First-principles data

Within PBE+D4, NaAgO (I4/mmm, No. 139) is found to have a m_e* of 0.54 m_e.

An ultrathin sheet of PbBi₂Se₄ (+1% uniaxial strain in its plane, at right angles to a shortest lattice vector) was studied in GGA-PBEsol, where its strain-induced change in total energy equals 0.474 meV per atom and its uniaxial stress (tension positive) equals 0.798 N/m.